DFT results

GGA-PBEsol predicts that the Sb_Ta defect in rock-salt TaC (remark: not checked against measurements) has a relaxation volume of 5.2 Å³, a slope of the formation energy with tensile biaxial strain in the (001) plane of -185 meV/% and a slope of the formation energy with tensile strain under uniaxial stress along [100] of -79 meV/%. HSE06 on r2SCAN+rVV10 geometries predicts that an m-ZrO2 (100) slab in vacuum (P21/c, 6 cation layers) (bare surfaces) (remark: not checked against measurements; the k-mesh can miss a band edge) has an ionisation energy (mean of both faces) of 8.25 eV, an electron affinity (mean of both faces) of 3.26 eV and a calculated band gap (counting any surface states) of 4.99 eV. ωB97X-D3(BJ) gives gaseous OH⁻ (singlet, anion of: hydroxyl radical) a Hirshfeld charge on the O atom of -0.94 e and a Hirshfeld charge on the H atom of -0.06 e. spin-polarized r2SCAN+rVV10 on geometries relaxed without spin predicts that a shorted capacitor of polar (Pca21) Hf0.5Zr0.5O2 (001) between Ti-ended TiC(111) electrodes (8 cation planes thick, ordered alloy, rock-salt TiC strained to fit the film, abrupt single-domain model, polarization counted from cubic fluorite) (remark: the same calculation in r2SCAN+rVV10 missed its lab check; includes any change in the interface's bonding) has a change in the electron barrier on polarization switching (pointing away from the electrode minus toward it) of 0.24 eV. PBE0-D3(BJ)//ωB97X-D3(BJ) gives the removal of one oxygen atom from an isolated AsOF molecule to leave AsF (remark: not checked against measurements) a bond dissociation energy at 0 K of 5.30 eV. a collision-limit estimate on PBE0-D3(BJ) predicts that the gas-phase reaction RuCpEt(CO)2 → RuEt(CO)2 + Cp (remark: not checked against measurements) has a log10 of an upper bound on the high-pressure rate constant in s⁻¹ (200 °C) of -18.9, a log10 of an upper bound on the high-pressure rate constant in s⁻¹ (300 °C) of -12.0 and a log10 of an upper bound on the high-pressure rate constant in s⁻¹ (400 °C) of -7.2. optB88-vdW//rev-vdW-DF2 gives Ru/Ru(10-15) (surface cell area 1.35 nm²) (remark: not checked against measurements) a mean formation energy per adsorbate (0.7 per nm², against Ru(s)) of 0.39 eV, a mean formation energy per adsorbate (5.9 per nm², against Ru(s)) of 0.04 eV, a mean formation energy per adsorbate (8.9 per nm², against Ru(s)) of 0.02 eV and a mean formation energy per adsorbate (17.7 per nm², against Ru(s)) of 0.02 eV. PBEsol on HSE06 geometries gives a C_Si-V_Si pair in Si-I (charge +1, spin 1/2, about C3v symmetry, nucleus: Si with 3 Si at 2.34 to 2.37 Å, 4.34 Å from the atom with the most spin, mean of 3 alike) (remark: sensitive to the k-mesh) a net spin on the atom (in its Voronoi cell) of 0.014 electrons. r2SCAN+rVV10 predicts that Ga-Nb co-doped m-HfO2 (P21/c), 12.5 cat% Ga and 12.5 cat% Nb (fully relaxed Hf24Ga4Nb4O64 supercell, one special quasi-random structure) has a monoclinic angle of 98.5 degrees and a volume per cation site of 33.60 Å³. PBEsol on HSE06 geometries predicts that a C_Al-N_O pair in α-Al2O3 (R-3c) (charge -1, spin 1/2, about C1 symmetry, nucleus: Al with 5 O at 1.76 to 2.08 Å and 1 N at 1.99 Å, 2.96 Å from the atom with the most spin) (remark: this charge is never the stable one) has a quadrupole coupling eQVzz/h of ²⁷Al of -4.93 MHz and a net spin on the atom (in its Voronoi cell) of 0.024 electrons. G₀W₀@r2SCAN + r2SCAN relaxation energies predicts that interstitial Pd in Si2ON2 (Cmc21) (remark: a lower state may be missing; less sure for a partly filled d or f shell; an unsure finite-size correction; the host's gap may be too narrow; not converged with the cell's size; not checked against measurements) has a transition level above valence band (+2/+1) of 0.94 eV. r2SCAN+rVV10 gives a free-standing (110) film of 8 cation layers cut from monoclinic (P21/c) HfO2 (with 1 HCl taken up on each face per 38 Å² cell) (remark: the same calculation in HSE06 missed its lab check; sensitive to the arrangement of H; the k-mesh can miss a band edge) an ionisation energy (from the bulk band edge, mean of both faces) of 8.19 eV. harmonic transition-state theory on optB88-vdW//rev-vdW-DF2 predicts that dissociation of adsorbed SiHF2 into SiHF* and F* on Si-terminated NiSi2(111) (remark: the same calculation in rev-vdW-DF2 missed its lab check on barriers) has a log10 of the forward rate constant in s⁻¹ (200 °C) of 1.9, a log10 of the forward rate constant in s⁻¹ (300 °C) of 3.6, a log10 of the forward rate constant in s⁻¹ (400 °C) of 4.9 and a log10 of the backward rate constant in s⁻¹ (300 °C, per site at unit coverages) of 4.9. PBEsol + transition-state theory with r2SCAN vibrations predicts that an adsorbed Al atom on the Al termination of D0_22-ordered Al3Nb(110) (ideal surface with the energetically preferred termination) (remark: the same calculation in r2SCAN missed its lab check on pure metals' adatoms) has a log10 of the defect's own diffusion coefficient in cm²/s at 300 °C (across [-110]) of -9.5, a log10 of the surface mass-transport diffusivity δD in cm³/s at 100 °C (across [-110], stoichiometric crystal) of -29.1, a log10 of the surface mass-transport diffusivity δD in cm³/s at 300 °C (across [-110], stoichiometric crystal) of -22.0 and a log10 of the surface mass-transport diffusivity δD in cm³/s at 400 °C (across [-110], stoichiometric crystal) of -20.0. r2SCAN+rVV10 gives the reaction CH4(g) + H* → CH3* + H2(g) (exchange with a surface group; the two bonds swap partners) at a surface Si atom on 4H-SiC(0001) covered with H (0.98 nm² surface cell) (remark: not checked against measurements) an activation barrier (from the adsorbed state) of 3.34 eV, a transition-state energy (relative to the separated reactants) of 3.26 eV, a reverse barrier (from the adsorbed products) of 3.11 eV and an overall barrier (largest rise from any state to a later one, desorption included) of 3.34 eV. r2SCAN+rVV10 gives atomic O adsorbed on bare diamond(100), with symmetric dimers (2×1) (adsorbate loading of 0.99 per nm²) a deformation energy of the surface of 0.34 eV, an interaction energy of the deformed adsorbate and surface of -5.54 eV, a nonlocal dispersion term of the adsorption energy of -0.09 eV, a zero-point energy change on adsorption of 0.10 eV and a highest harmonic wavenumber of the adsorbate of 1313 cm-1. rev-vdW-DF2//r2SCAN+rVV10 predicts that the reaction HF(g) → HF(surface, split or whole) on HF-treated bixbyite In2O3(111) (bare before treatment, 5.1 HF/nm² adsorbed) (1.78 nm² surface cell) (remark: not checked against measurements; a rebuilt layer, which a real surface needn't reach) has a mean reaction energy (from zero up to this coverage) of -1.29 eV and a mean reaction energy (from 3.4 per nm² up to this coverage) of -1.04 eV. scalar-relativistic r2SCAN predicts that a pair of neutral Ba and Hg atoms in vacuum (best candidate found for the electronic ground state) has a highest occupied orbital energy (2.6 Å apart) of -2.93 eV, a highest occupied orbital energy (2.8 Å apart) of -2.80 eV, a highest occupied orbital energy (3 Å apart) of -2.67 eV, a highest occupied orbital energy (3.25 Å apart) of -2.94 eV and a highest occupied orbital energy (3.5 Å apart) of -3.02 eV. HSE predicts that V_O–2H complex near the interface of a-Al2O3 on a-InGaZn4O7 (2.2 Å deep in a-InGaZn4O7, measured from interface 1) (remark: one site in one model; not checked against measurements) has a binding energy (positive if bound) relative to 2 free H atoms (charge +1 before and after) of 3.97 eV, a binding energy (positive if bound) relative to 2 free H atoms (charge 0 before and after) of 4.88 eV and a binding energy (positive if bound) relative to 2 free H atoms (Fermi level at the CBM of amorphous InGaZn4O7) of 4.88 eV. r2SCAN+rVV10 predicts that La-doped, O-deficient Pca2_1 ZrO2 with La on 6.25% of cation sites and O vacancies on 1.56% (charge-compensating) plus 3.12% (uncompensated) of the O sites (mechanically free, single Zr30La2O61 SQS, monodomain, long axis as 1, polarization as 3, sign of P taken from the fluorite reference) (remark: not checked against measurements; the gap is narrow, which makes responses unsure) has a piezoelectric constant e33 of -1.86 C/m², a piezoelectric constant e31 of -1.42 C/m², a piezoelectric constant e32 of -1.88 C/m², a piezoelectric constant e15 of -0.21 C/m² and a piezoelectric constant e24 of 0.60 C/m². DD-RSH-CAM predicts that the Ga_Mg defect in rutile MgF2 has a distance from the Ga atom to its nearest neighbour, F (charge +1) of 1.88 Å, a displacement of the Ga atom from the lattice site (charge +1) of 0.00 Å, a distance from the Ga atom to its nearest neighbour, F (charge -1) of 2.28 Å and a displacement of the Ga atom from the lattice site (charge -1) of 0.04 Å. r²SCAN gives CaNiN (P42/mmc) (remark: not checked against measurements) a Fermi surface area summed over both spins of 21.9 Å⁻², a mean Fermi velocity of 4.69 ×10⁵ m/s and a density of states at the Fermi level of 0.426 states/(eV atom). HISS + transition-state theory with r2SCAN prefactors gives an O vacancy in amorphous Ga-Zn oxide (Ga:Zn = 1:1) (162-atom sample no. 1) (remark: a learned potential made the glass; not checked against measurements; the highest saddle's energy is only estimated) an activation energy of the defect's diffusivity (charge +2, 100 to 400 °C) of 1.99 eV and a log10 of the diffusivity's Arrhenius prefactor in cm²/s (charge +2, 100 to 400 °C) of -1.8. HSE06+rVV10 on r2SCAN+rVV10 geometries predicts that one Na atom on free-standing monolayer InSe with one Se vacancy in the upper face (remark: not checked against measurements) has a barrier to pass through the sheet from where it lands (from above) of 2.08 eV and a barrier to pass through the sheet from where it lands (from below) of 2.32 eV.